compound	space group	system	measured	method	calculated band gap [eV]
Y2CS	No. 160	-	-	hybrid DFT (HSE06)	1.10
Ba2CPNIBr	Pm	2 + 2 superlattice	-	evGW0@r²SCAN	4.65
CoNi4Ir7	Cmmm	-	-	HSEsol	0.00
Y2SnGe	No. 38	1 + 1 superlattice	-	DFT (PBEsol)	0.00
Ti6NbMoCu4	No. 47	2 + 2 superlattice	-	hybrid DFT (HSE06)	0.00
A-type yttrium sesquioxide	-	-	Y2O3 (Ia-3): band gap = 5.6 eV (approximate value)	DD-r²SCANH	6.62
LaNiSiN	No. 129	-	-	hybrid DFT (HSE06)	0.00
In2SeSH2	P1	1 + 1 superlattice	-	M05	3.25
TaV2 Laves phase	No. 227	-	band gap = 0 eV (C-15, a metal, no gap)	DFT (LDA)	0.00
SrSbO2Br	P21/m	-	-	hybrid DFT (HSE06)	4.30
Na4SiGeO6	No. 8	1 + 1 superlattice	-	GW (G0W0 from HSE06)	6.81
Cu2ScAlO4	No. 166	1 + 1 superlattice	-	DSH	4.12
VW3	No. 71	-	-	DFT (PBEsol)	0.00
Hf2Ti2In2AlGa	No. 25	1 + 1 superlattice	-	hybrid DFT (HSE06)	0.00
Ti2SnC MAX phase	P63/mmc	-	-	DFT (PBEsol)	0.00
Mg2Sn2SbPAs2	P1	2 + 2 superlattice	-	HSEsol	1.11